{"compound": "Na at the coincidence interface of Cu(111) with bcc Ta(110)", "system": "one solute atom per 0.78 nm², matched at 14:10 surface cells, rotated by 10.2°, Ta strained by 3.1% and -2.7%", "method": "r2SCAN meta-GGA", "remark": "not checked against measurements; an idealized interface, with no sites tried inside the Ta; the conductor would break within itself first", "solute energy on the Ta cleavage surface minus that on a substitutional site in bulk Cu (negative means segregation) [eV]": -2.70}
{"compound": "tungsten carbide", "space_group": "P-6m2", "system": "interstitial Ar, another low-energy configuration, substitutional Ar on the C sublattice with the ejected C left off-lattice, Ar with 6 W and 8 C neighbors and 0.17 Å from the closest C site of the perfect crystal", "method": "r2SCAN meta-GGA", "Ar Bader charge [e]": -0.38, "Ar Bader volume [Å^3]": 11.3}